- gas-phase dissociative electron attachment e⁻ + SiCl4(NHMe2) → SiCl3(NHMe2)⁻ (as loosely held pieces) + Cl: r²SCAN-D4//ωB97X-D3(BJ) (remark: not checked against measurements) 0 K thermochemical limit for the reaction 1.60 eV
- the gas-phase dissociative ionization e⁻ + ZnEt(iPr) → ZnEt + iPr⁺ + 2 e⁻: r²SCAN-D4//ωB97X-D3(BJ) (remark: not checked against measurements) 0 K thermochemical limit for the reaction 9.75 eV
- W(OH)⁺ + OH⁻ channel in the electron-impact ion-pair dissociation of gas-phase W(OH)₂: ωB97M-V//ωB97X-D3(BJ) (remark: not checked against measurements; a ground state's spin is unsure) 0 K thermochemical limit for the reaction 11.23 eV
- gas-phase ion-pair formation e⁻ + SnMeI → SnI⁺ + CH3⁻ + e⁻: B2GP-PLYP-D3(BJ)//ωB97X-D3(BJ) (remark: not checked against measurements) 0 K thermochemical limit for the reaction 9.24 eV
- dissociative electron attachment to gas-phase RhBr₃ yielding RhBr₂⁻ + Br: r²SCAN-D4//ωB97X-D3(BJ) (remark: not checked against measurements; a ground state's spin is unsure) 0 K thermochemical limit for the reaction -1.27 eV
- the gas-phase dissociative electron attachment e⁻ + CFClI → CClI + F⁻: CCSD(T)//ωB97X-D3(BJ) (remark: not checked against measurements) 0 K thermochemical limit for the reaction 0.81 eV
- the gas-phase dissociative ionization e⁻ + Al(C5Me5)Me2 → Al(C5Me5)Me + CH3⁺ + 2 e⁻: ωB97M-V//ωB97X-D3(BJ) (remark: not checked against measurements) 0 K thermochemical limit for the reaction 13.12 eV
- gas-phase DEA reaction MnO₃Cl + e⁻ → MnO₂Cl + O⁻: CCSD(T)//ωB97X-D3(BJ) (remark: not checked against measurements; some of this molecule's thresholds have a large triples correction; a ground state's spin is unsure; spin-contaminated) 0 K thermochemical limit for the reaction 2.35 eV
- dissociative electron ionization of gaseous Ag(allyl) to Ag⁺, an allyl radical and 2 electrons: PBE0-D3(BJ)//ωB97X-D3(BJ) (remark: not checked against measurements) 0 K thermochemical limit for the reaction 8.77 eV
- gas-phase dissociative ionization e⁻ + Al(EtCp)Me2 → AlMe2 + EtCp⁺ + 2 e⁻: B2GP-PLYP-D3(BJ)//ωB97X-D3(BJ) (remark: not checked against measurements; a ground state's spin is unsure) 0 K thermochemical limit for the reaction 11.16 eV
- gas-phase dissociative electron attachment e⁻ + Nb(NtBu)Br3 → Nb(NtBu)Br2 + Br⁻: r²SCAN-D4//ωB97X-D3(BJ) (remark: not checked against measurements) 0 K thermochemical limit for the reaction 0.71 eV
- gas-phase dissociative electron attachment e⁻ + PHEt → PH⁻ + C2H5: CCSD(T)//ωB97X-D3(BJ) (remark: not checked against measurements) 0 K thermochemical limit for the reaction 1.74 eV
- gas-phase dissociative ionization e⁻ + NHiPr → (CH3)2CNH + H⁺ + 2 e⁻, parent molecule: isopropylaminyl radical: CCSD(T)//ωB97X-D3(BJ) (remark: not checked against measurements) 0 K thermochemical limit for the reaction 14.56 eV
- gas-phase DEA reaction WO₂S + e⁻ → WO₂ + S⁻: PBE0-D3(BJ)//ωB97X-D3(BJ) (remark: not checked against measurements) 0 K thermochemical limit for the reaction 2.43 eV
- Ca⁺ production in the gas phase through e⁻ + CaO → Ca⁺ + O + 2e⁻: PBE0-D3(BJ)//ωB97X-D3(BJ) (remark: not checked against measurements) 0 K thermochemical limit for the reaction 10.09 eV
- gas-phase dissociative electron attachment e⁻ + SiMe3(OPh) → SiMe3⁻ + OPh: ωB97M-V//ωB97X-D3(BJ) (remark: not checked against measurements) 0 K thermochemical limit for the reaction 3.48 eV
- the gas-phase dissociative electron attachment e⁻ + AlF2(NH2) → AlF(NH2)⁻ + F: B2GP-PLYP-D3(BJ)//ωB97X-D3(BJ) (remark: not checked against measurements) 0 K thermochemical limit for the reaction 5.38 eV
- gas-phase dissociative ionization e⁻ + ZrCl2(OEt) → ZrCl(OEt)⁺ + Cl + 2 e⁻: ωB97M-V//ωB97X-D3(BJ) (remark: not checked against measurements) 0 K thermochemical limit for the reaction 11.74 eV
- gas-phase dissociative ionization e⁻ + La(iPrCp)3 → La(iPrCp)2⁺ (rearranged) + iPrCp + 2 e⁻: r²SCAN-D4//ωB97X-D3(BJ) (remark: not checked against measurements) 0 K thermochemical limit for the reaction 8.21 eV
- reaction AlCl(NCO)(g) + e⁻ → AlCl(g) + NCO⁻(g): ωB97M-V//ωB97X-D3(BJ) (remark: not checked against measurements) 0 K thermochemical limit for the reaction -0.54 eV
- the gas-phase dissociative electron attachment e⁻ + RhF2Cl → RhF2⁻ + Cl: ωB97M-V//ωB97X-D3(BJ) (remark: not checked against measurements) 0 K thermochemical limit for the reaction -0.66 eV
- gas-phase dissociative ionization e⁻ + Nb(NtBu)(OH)2 → Nb(NtBu)(OH) + OH⁺ + 2 e⁻: PBE0-D3(BJ)//ωB97X-D3(BJ) (remark: not checked against measurements; a ground state's spin is unsure) 0 K thermochemical limit for the reaction 18.17 eV
- gas-phase ion-pair formation e⁻ + CuCl(NMe3) → Cu(NMe3)⁺ + Cl⁻ + e⁻: r²SCAN-D4//ωB97X-D3(BJ) (remark: not checked against measurements) 0 K thermochemical limit for the reaction 7.26 eV
- gas-phase dissociative ionization e⁻ + MgMeCl → MgMe⁺ + Cl + 2 e⁻: B2GP-PLYP-D3(BJ)//ωB97X-D3(BJ) (remark: not checked against measurements) 0 K thermochemical limit for the reaction 11.43 eV
- gas-phase dissociative ionization e⁻ + Ga(OEt)2 → Ga(OEt)⁺ + OEt + 2 e⁻: CCSD(T)//ωB97X-D3(BJ) (remark: not checked against measurements; a structure keeps a stray imaginary mode) 0 K thermochemical limit for the reaction 10.61 eV
- electron-induced dipolar dissociation of gaseous NBr₃ into Br⁻ and NBr₂⁺: r²SCAN-D4//ωB97X-D3(BJ) (remark: not checked against measurements) 0 K thermochemical limit for the reaction 7.27 eV
- gas-phase dissociative electron attachment e⁻ + SiMe3I → SiMe3 + I⁻: r²SCAN-D4//ωB97X-D3(BJ) (remark: not checked against measurements) 0 K thermochemical limit for the reaction 0.42 eV
- gas-phase dissociative ionization e⁻ + Ir(MeCp)(CO) → Ir(MeCp)⁺ + CO + 2 e⁻: PBE0-D3(BJ)//ωB97X-D3(BJ) (remark: not checked against measurements; a ground state's spin is unsure) 0 K thermochemical limit for the reaction 9.39 eV
- reaction Si₂HCl₅(g) + e⁻ → SiHCl₂SiCl₂⁺(g) + Cl(g) + 2e⁻, parent molecule: pentachlorodisilane: ωB97M-V//ωB97X-D3(BJ) (remark: not checked against measurements) 0 K thermochemical limit for the reaction 12.02 eV
- reaction GaH₂(NiPr₂)(g) + e⁻ → GaH₂(g) + NiPr₂⁻(g): PBE0-D3(BJ)//ωB97X-D3(BJ) (remark: not checked against measurements) 0 K thermochemical limit for the reaction 2.60 eV
- gas-phase ion-pair formation e⁻ + NHtBu → NtBu⁺ (rearranged) + H⁻ + e⁻, parent molecule: tert-butylaminyl radical: ωB97M-V//ωB97X-D3(BJ) (remark: not checked against measurements) 0 K thermochemical limit for the reaction 8.88 eV
- dissociative electron attachment to gas-phase MoO₂ClI yielding MoO₂I⁻ + Cl: B2GP-PLYP-D3(BJ)//ωB97X-D3(BJ) (remark: not checked against measurements) 0 K thermochemical limit for the reaction 1.94 eV